Simulation summary

Crystal	Space group	Case	Method	Remark	Surface energy [J/m2]
tistarite (Ti2O3)	-	(11-20) face	r2SCAN+rVV10	-	1.7
SnC6P2H18Cl4	P21/c	(102) surface	r2SCAN+rVV10	-	0.1
V6NiSi	Pm-3	(210) surface	r2SCAN	-	2.6
MgZnSn	P63mc	(11-21) surface	r2SCAN	-	0.7
ScMgAl2	P4/mmm	(111) surface	r2SCAN+rVV10	-	1.5
Hg1 In2 O4	Fd-3m, No. 227	(100) face	r2SCAN	may be polar	1.2
Gd2 In1 Ni2	Cmmm, No. 65	(010) face	r2SCAN	-	1.2
In32 N1 P31	P-43m, No. 215	(110) face	r2SCAN+rVV10	-	0.8
Ni2 Sc3	P-1, No. 2	(100) face, spin polarization neglected	r2SCAN	-	1.4
quadruple perovskite HoCu3Fe4O12	-	(110) face	r2SCAN	-	1.1
Hf1 Nb1 Si1	I4/mmm, No. 139	(001) face	r2SCAN	-	2.1
Cu5 Mg1	F-43m, No. 216	(110) face	r2SCAN	-	1.4
K2C2	I41/acd	(102) surface	r2SCAN+rVV10	-	0.3
Ba1 O3 Ti1	Amm2, No. 38	(011) face	r2SCAN+rVV10	may be polar	1.5
Ag1 Cd2 Ga1 O4	I-42m, No. 121	(112) face	r2SCAN	-	0.9
B31 RhGe	-	(111) face	r2SCAN	-	1.6
Ir1 Nb2 Te6	P-31m, No. 162	(10-13) face	r2SCAN+rVV10	perhaps lowered by a distortion	0.3
Br6 Gd1 Li3	C2, No. 5	(001) face	r2SCAN+rVV10	-	0.2
Mg15 O48 Os1 Si16	Cm, No. 8	(110) face	r2SCAN	may be polar	1.1
As1 Ru1 Te1	P21/c, No. 14	(010) face	r2SCAN	-	1.1
Er1 Pt1 Si1	Pnma, No. 62	(301) face	r2SCAN	-	1.7
GeSbTe2Se	Cmc21	(001) surface	r2SCAN+rVV10	-	0.3
Pd4Ge	P-1	(20-1) surface	r2SCAN	-	1.4
Mo3 Si3 W2	Ibam, No. 72	(310) face	r2SCAN	-	2.7
S4 Sn1 Zn2	I-42m, No. 121	(101) face	r2SCAN	-	0.4
Ag2 Al2 S1 Se3	C2, No. 5	(110) face	r2SCAN	-	0.4
Ge2 Pd5 Tb2	P4/mmm, No. 123	(113) face	r2SCAN	-	1.4
Al8 Pd1 Sc2	P4/mmm, No. 123	(113) face	LDA	-	1.4
Ni4 Si1	Cmmm, No. 65	(010) face	r2SCAN	-	2.4
Co1 O4 Rh2	Fd-3m, No. 227	(311) face	r2SCAN	-	1.7
Al16 Hf6 Pt7	Fm-3m, No. 225	(110) face	r2SCAN	-	1.8
Hg27 N1 S26	F-43m, No. 216	(311) face	r2SCAN	-	0.3